DFT results

| compound | case | method | remark | E_seg at the most stable segregation site, relative to a substitutional site in bulk CoSi (negative if bound) [eV] |
|---|---|---|---|---|
| Si substituting for Co at the coincidence interface of B20 CoSi(001) with TiN(001) | 4:9 surface-cell coincidence at 0° rotation, TiN strained by -2.4% and -2.4%, one antisite atom per 0.77 nm² | PBEsol | not checked against measurements; an idealized interface, with no sites tried inside the TiN; the interface was relaxed in a higher electronic state | -1.77 |